Computed values

crystal; system; theory; remark; result
near-interface Si dangling bond with three Si neighbours in Hf0.5Zr0.5O2/SiO2/Si(001); 0.7 Å deep in Si, interface 4, bottom Si(001)/SiO2 interface; TASK; "one site in one model; one charge is only metastable; the same calculation in HSE06 failed its lab check"; E(+1/0) − E_V, with E_V of Si -0.33 eV
O₂Si≡Si• centre near the SiO2/Si(001) interface, model 2; 0.9 Å from interface 1 on the amorphous SiO2 side; DFT-HSE06; "one site in one model; one charge is only metastable; the defect moves or rebonds away from this site; a nearby site is lower; a lower state of another sort isn't counted; this method missed its lab check"; "E(+1/0) − E_V, with E_V of Si 1.75 eV; E(+1/-1) − E_V, with E_V of Si 1.53 eV"
H interstitial near the Si(001) interface with Si3N4; interface 1, 7.2 Å deep in Si, 2 bonded Si neighbours when charged +1, 1 when charged -1; DFT-r2SCAN; "one site in one model; the same calculation in HSE06 missed its lab check"; E(+1/-1) − E_V, with E_V of Si 0.56 eV
oxygen vacancy near the Si4O5N2/Si(001) interface; 2.8 Å deep in the a-Si4O5N2 layer measured from interface 1, bonded to 2 Si; DFT-HSE06; "one site in one model; one charge is only metastable; this method missed its lab check"; "E(+2/+1) − E_V, with E_V of Si -0.28 eV; E_c − E(+2/+1), Si 1.41 eV; Fermi level above the amorphous Si4O5N2 VBM at which charge states +2 and +1 have equal formation energy 2.12 eV; conduction band minimum of amorphous Si4O5N2 minus the (+2/+1) charge transition level 3.88 eV"
Si dangling bond (backed by three Si) near the interface of HfO2/nitrided SiO2 on Si(001); 0.5 Å deep in Si, interface 4, bottom Si(001)/SiO2 interface; DFT-HSE06; "one site in one model; this method failed its lab check"; "E(+1/0) − E_V, with E_V of Si 0.01 eV; E_c − E(+1/0), Si 1.11 eV; Fermi level above the amorphous HfO2 VBM at which charge states +1 and 0 have equal formation energy 3.15 eV; conduction band minimum of amorphous HfO2 minus the (+1/0) charge transition level 2.41 eV; Fermi level above the amorphous SiO2 VBM at which charge states +1 and 0 have equal formation energy 3.97 eV; conduction band minimum of amorphous SiO2 minus the (+1/0) charge transition level 3.51 eV"
N on Si's site with added H near the interface of Al2O3 on Si(001); 3.5 Å into the Si from interface 1, the upper (001) face of Si against Al2O3; DFT-r2SCAN; "one site in one model; one charge is only metastable; the passivant doesn't stay bonded at the defect; the same calculation in HSE06 missed its lab check"; "E(+1/0) − E_V, with E_V of Si -0.58 eV; E(0/-1) − E_V, with E_V of Si 1.22 eV; E(0/-2) − E_V, with E_V of Si 1.05 eV"
H interstitial near the Si(001) interface with HfO2; 7.9 Å into the Si from interface 2, the lower (001) face of Si against HfO2, bonded to 2 Si at charge +1, bonded to 1 Si at charge -1; HISS; "one site in one model; its depth differs with its charge; the same calculation in HSE06 missed its lab check"; E(+1/-1) − E_V, with E_V of Si 1.11 eV